Within harmonic transition-state theory on optB88-vdW//rev-vdW-DF2, the elementary step *CH3CH2CH3 → *CH3CH2CH2 + *H over Sc/Si-terminated ScSi(010) (lattice parameters ordered c < a < b) (remark: the same calculation in rev-vdW-DF2 missed its lab check on barriers; the program warned about an electronic state) is found to have a lg(k_fwd/s⁻¹) at 200 °C of 1.8, a lg(k_fwd/s⁻¹) at 300 °C of 3.7, a lg(k_fwd/s⁻¹) at 400 °C of 5.0, a log10 of the backward rate constant in site⁻¹ s⁻¹ at 300 °C and unit coverages of 2.2 and a log10 γ at 300 °C, γ = reaction probability per gas-surface collision of -7.9.
the elementary step Mo(CO)6* + * → Mo(CO)5* + CO* on Mo(321) was studied in r2SCAN+rVV10//rev-vdW-DF2 (remark: this method puts whole depositions too far uphill), where its surface reaction energy ΔE, each adsorbate in its own cell equals -1.24 eV.
Within rev-vdW-DF2, one Ge atom filling a single Al vacancy 2.1 Å beneath the Al/Ru-terminated (110) facet of RuAl (remark: this method missed its lab check on pure metals) is found to have an E_f(Ge_Al) with respect to solid Ge and Al of 0.52 eV and a solute segregation energy (zero at the corresponding site 4.2 Å deep, negative where this site is more stable) of 0.02 eV.
Within r2SCAN + Boltzmann transport with a constant mean free path, intermetallic Li2AuIn (F-43m) (r2SCAN-relaxed structure) (remark: this method missed its lab check) is found to have a Hall carrier density at 295 K from the absolute value of the average Hall coefficient of 9.98 ×10²² cm⁻³ and a Hall mobility per nm of mean free path at 295 K of 0.635 cm² V⁻¹ s⁻¹.
Within ωB97M-V//ωB97X-D3(BJ), gaseous ReO2 (name: rhenium dioxide) is found to have a Re-centred 6s character of the orbital holding the additional electron in the structurally relaxed anion of 58 %, a Re-centred 5d character of the orbital holding the additional electron in the structurally relaxed anion of 36 % and an RMS radius of the excess-electron orbital in the relaxed anion of 1.7 Å.
Within ωB97X-D3(BJ), gaseous Ge(O)Me2⁺ (doublet, cation of: dimethyloxogermanium) is found to have a Hirshfeld atomic charge of Ge of 0.77 e, a Hirshfeld atomic charge of O of -0.09 e, a Hirshfeld group charge of each methyl ligand of 0.16 e, a Hirshfeld spin population on the Ge atom of 0.02, a Hirshfeld spin population on the O atom of 0.92 and a Hirshfeld spin density on each methyl ligand of 0.03.
The Ir monovacancy at a 1/2⟨110⟩ dislocation whose line makes an angle of 60° with its Burgers vector in Ir (Fm-3m) (dislocation with b = 1/2⟨110⟩ lying along ⟨110⟩ in the (111) slip plane, defect–image distance 8.1 Å along the line) was studied in PBEsol, where its distance of the lowest-energy site from the dislocation core centre equals 4.0 Å and its excess Voronoi volume of its most stable site in the clean dislocation core equals -2.1 %.
the polar Pca2₁ phase of Hf0.5Zr0.5O2 with 3.12 cat.% Mg and compensating vacancies on 1.56% of O sites (epitaxial constraint: polar phase (111), biaxial strain 0%, orientation of lowest energy for this phase, 1 SQS, Zr16Hf15MgO63) was studied in r2SCAN+rVV10, where its ECN(Mg) equals 5.5, its average bond length of Mg equals 2.105 Å, its ECN(Hf) equals 6.7, its average bond length of Hf equals 2.129 Å, its ECN(Zr) equals 6.7 and its average bond length of Zr equals 2.143 Å.
Within rev-vdW-DF2//r2SCAN+rVV10, the reaction [C5H9O2]* + Ru(EtCp)2 → EtCp* + [C5H9O2]Ru(EtCp)* (Ru(EtCp)2 = bis(ethylcyclopentadienyl)ruthenium) at a full inhibitor layer of pivalic acid (bound by tBuCOOH → C5H9O2* + ½ H2; 3.9 per nm²), less one molecule per cell, on pristine TiN(100) (cell footprint 1.78 nm²) (remark: not checked against measurements; a lower path may exist; a structure isn't fully relaxed; from a constrained structure, not a true saddle) is found to have a TS energy relative to separated reactants of 7.08 eV.
Within PBE0-D3(BJ)//ωB97X-D3(BJ), the gas-phase dissociative ionization e⁻ + Ir(Me-amd)(C2H4)2 → Ir(C2H4)2⁺ + Me-amd + 2 e⁻ (Me-amd: N,N'-dimethylacetamidinato) (remark: not checked against measurements; a ground state's spin is unsure) is found to have a thermochemical threshold E_th(0 K) of 10.87 eV.
A Pt interstitial in α-Si3N4 (P31c) was studied in DD-RSH-CAM, where its nearest-neighbour distance d_NN of Pt (neighbour: N), charge +3 equals 2.11 Å, its nearest-neighbour distance d_NN of Pt (neighbour: N), charge +2 equals 2.12 Å, its nearest-neighbour distance d_NN of Pt (neighbour: N), charge +1 equals 2.19 Å, its nearest-neighbour distance d_NN of Pt (neighbour: N), charge 0 equals 2.16 Å, its nearest-neighbour distance d_NN of Pt (neighbour: Si), charge -2 equals 2.33 Å and its nearest-neighbour distance d_NN of Pt (neighbour: Si), charge -4 equals 2.35 Å.
Within r2SCAN+rVV10, yttrium-doped tetragonal HfO2 (P42/nmc), 6.25% of cation sites, with O vacancies on 1.56% (compensating) plus 1.56% (uncompensated) of O sites (fully relaxed, single Hf30Y2O62 SQS) (remark: this method missed its lab check; the tetragonal cell is distorted, and is tetragonal only on average) is found to have a relative energy (polar Pca2_1 phase = 0) of 28.7 meV per formula unit.
Within r2SCAN+rVV10, a free-standing (0001) film of 10 cation layers cut from layered hexagonal (P63/mmc) GaN (indexing cell: 3.3 × 3.3 × 4.7 Å, adsorbates: none) (remark: not checked against measurements; the k-mesh can miss a band edge) is found to have a mean ionization potential (IP) of the top and bottom surfaces of 5.29 eV, a mean electron affinity of the two faces of 3.22 eV and a theoretical VBM–CBM gap (counting any surface states) of 2.1 eV.
An O atom (bonded to 1 In, 1 Ga and 1 Zn; 3.26 Å from the defect) at an O vacancy holding one H (charge +1; as H on metal; the missing O was bonded to 2 Ga and 1 Zn; nearest metals Ga at 1.8 Å, Ga at 2.1 Å, Ga at 3.2 Å, Zn at 3.4 Å and Zn at 3.4 Å) in a-In–Ga–Zn–O with cation ratio In:Ga:Zn = 1:1:2 was studied in r2SCAN (remark: such values missed their lab check; a learned potential made the glass; includes a lasting rearrangement of the glass), where its ¹⁷O C_Q equals 5.01 MHz and its electric field gradient asymmetry parameter equals 0.44.
Mo(CO)6 adsorbed on a full inhibitor layer of butanal (bound by butanal → C4H7O* + ½ H2; 4.0 per nm²), less one molecule per cell, on bare W(110) slab (1.48 nm² slab cell, gas phase at 10 Pa) was studied in transition-state theory on r2SCAN+rVV10 (remark: not checked against measurements; with estimated vibrations), where its base-10 logarithm of the equilibrium fractional coverage of the intact adsorbate at 250 °C, without reactions equals -7.1.
the fragmentation of adsorbed TiBr4 into adsorbed TiBr3 and one bromine adatom on the Si-terminated (111) face of C54 TiSi2 precovered with chlorine at an areal density of 10.3 atoms/nm² (1.36 nm² of surface per periodic cell) was studied in r2SCAN+rVV10//rev-vdW-DF2 (remark: the same calculation in rev-vdW-DF2 missed its lab check on clean surfaces' barriers; the layer has a lower arrangement that the search missed; the saddle has no imaginary mode on a rigid slab; the surface itself rearranges; counts from the reactant's rearranged layer; the top may be too high, as its layer is in a higher form than the reactant's; may include a further rebuilding of the surface), where its energy of the activated complex relative to the reactant in the gas phase equals 0.61 eV.
Within HSE06, w-Al0.67Sc0.33N:Gd with Gd at 2.08% of cation sites (fully relaxed, single Al31Sc16GdN48 SQS) (remark: the same calculation in r2SCAN+rVV10 missed its lab check) is found to have a piezoelectric coupling coefficient k_t^2 of 21.6 %.
a single Al impurity atom in H-free SiOC glass with 9% C (q = +3, midgap Fermi level, mean over the most stable site in each supercell) was studied in r2SCAN (remark: not checked against measurements; the glass is a bond-switching model), where its heat of solution relative to bulk Al equals 3.14 eV and its solution energy relative to a free Al atom equals -0.45 eV.
Within r2SCAN+rVV10//rev-vdW-DF2, surface-bound NH3 on silicon-terminated Mo5Si3(110) (remark: the same calculation in rev-vdW-DF2 missed its lab check) is found to have an E_ads (negative if bound) of -1.01 eV.
HfCl4 adsorbed on a full inhibitor layer of trimethoxy(phenyl)silane (bound by SiPh(OMe)3 + H* → SiC8H11O2* + CH4O; 2.5 per nm²) on amorphous HfO2 surface bearing 6.7 OH groups per nm² (cell footprint 1.19 nm²) was studied in transition-state theory on ωB97M-V//r2SCAN+rVV10 (remark: not checked against measurements; one patch of a glass that a learned potential made; with estimated vibrations), where its Arrhenius activation energy of molecular desorption at 250 °C equals 1.13 eV, its log10 k_des (k_des in s⁻¹) for desorption of the intact molecule at 150 °C equals 5.2, its log10 k_des (k_des in s⁻¹) for desorption of the intact molecule at 250 °C equals 7.8 and its log10 k_des (k_des in s⁻¹) for desorption of the intact molecule at 350 °C equals 9.5.
gaseous AlCl(OH)⁻ (anion of: chloro(hydroxo)aluminium) was studied in ωB97M-V//ωB97X-D3(BJ), where its 2S+1 (ground state) equals 1.
Within r2SCAN+rVV10, Ru ad-cluster of 6 atoms on Pt(111) (lowest-lying isomer found, unreacted with the support) (remark: this method missed its lab check; includes a change of the slab's own moment; the program warned about an electronic state) is found to have an E_b = [n E_adatom/slab − E_cluster/slab − (n − 1) E_slab]/n of 0.57 eV and a single-atom removal energy, referenced to an isolated adatom on the surface of 0.88 eV.
Ni(cyclo[C(CHCH3)CHCHCHCH])(EtCp) adsorbed on Al/Ni-terminated NiAl(110) was studied in rev-vdW-DF2, where its net adsorbate charge (Bader partitioning of the electron density) equals -1.45 e, its ΔΦ_ads at an area of 1.64 nm² per adsorbate equals -0.88 eV and its highest harmonic wavenumber of the adsorbate equals 3143 cm^-1.
The hop of a single Mg impurity into an adjacent Ru vacancy in Ru (P63/mmc) (migration path of 2.7 Å, initial-to-final site vector (1, 1, 0) in crystal coordinates) was studied in PBEsol (remark: not checked against measurements), where its energy barrier E_b equals 0.78 eV.
A hydroxyl's O at interstitial H (charge -1; with two electrons trapped on metals) in amorphous Ga-Zn oxide (Ga:Zn = 1:2) was studied in LAK ΔSCF on r2SCAN geometries (remark: a learned potential made the glass; some sites may ionize in a larger cell; some sites include a lasting rearrangement of the glass; most sites are probably less stable than at charge +1), where its 1-standard-deviation spread of the O 1s XPS chemical shift over 8 sites equals 0.62 eV.
Within ωB97X-D3(BJ), the gas-phase formation of W(C2H5)Cl4 and Zn(C2H5)Cl from WCl5 and Zn(C2H5)2 via ligand exchange is found to have a reacting W-Cl bond length in reactant 1 of 2.30 Å, a MBO of the reacting W–Cl bond in reactant 1 of 1.10, a Hirshfeld partial charge on the W atom of the first reactant of 0.51 e, a bond distance d(Zn–C) (reactant 2, reacting bond) of 1.96 Å, a Zn–C Mayer bond order in the second reactant (reacting bond) of 0.97 and a Hirshfeld charge on Zn in the second reactant of 0.48 e.
A Ga atom (bonded to 4 O at 1.78 to 1.90 Å) in amorphous InGaZnO4 (a-InGaZnO4) (defect-free quenched configuration #3) was studied in r2SCAN (remark: such values missed their lab check; a learned potential made the glass), where its gallium-71 quadrupolar coupling C_Q equals 16.9 MHz and its electric field gradient asymmetry parameter equals 0.20.
An O atom (bonded to 2 In and 1 Ga; 3.75 Å from the defect) at interstitial H (charge -1; as a hydroxyl; nearest metals In at 2.6 Å, Ga at 2.8 Å, Ga at 2.8 Å, In at 2.9 Å and Ga at 3.0 Å) in amorphous In-Ga oxide (In:Ga = 3:1) was studied in r2SCAN (remark: not checked against measurements; a learned potential made the glass; it may ionize in a larger cell; metals trap two of the electrons, and in HSE06 such forms are almost never as stable as charge +1; without the cell's charged background, about 0.2 eV higher per unit of positive charge; with the core hole its sign may differ), where its initial-state ΔBE(O 1s) vs. the O mean in the defect-free film equals -0.12 eV and its initial-state O 1s core-level shift (CLS) from the same atom's binding energy in the pristine structure equals -0.04 eV.
Within r2SCAN+rVV10, Gd- and Nb-codoped o-HfO2 (Pca2₁), Gd at 6.25% and Nb at 6.25% of the cation sublattice (fully relaxed, single Hf28Gd2Nb2O64 SQS) is found to have an average low-frequency dielectric constant at constant strain of 22.4, an ε_a at fixed strain (static, long axis) of 19.8, a b-axis static k value at fixed strain of 24.5 and a low-frequency dielectric constant along [001], the polar axis, at constant strain of 22.8.
Within r2SCAN-D4//ωB97X-D3(BJ), electron-impact ion-pair formation of Cr⁺ and Br⁻ from gas-phase CrBr (remark: not checked against measurements) is found to have a thermochemical threshold E_th(0 K) of 7.32 eV.
Within ωB97M(2)//PBE0-D3(BJ), the gas-phase reaction SiF(NMe2)3 → Si(NMe2)3 + F is found to have a bond strength as the dissociation enthalpy at T = 298 K of 678.6 kJ/mol.
the gas-phase reaction MoO2Br2 + Si(CH3)(OSiH3)3 → MoO2(CH3)Br + SiBr(OSiH3)3 (second reactant: a molecular model of a methyl; surface modeled: a low-k organosilicate) was studied in ωB97M-V//ωB97X-D3(BJ) (ωB97X-V for some structures) (remark: not checked against measurements; another of the model's groups binds in the highest saddle, which may lie too low), where its enthalpy of the singlet transition state relative to the separated reactants at 298 K equals 164.6 kJ/mol.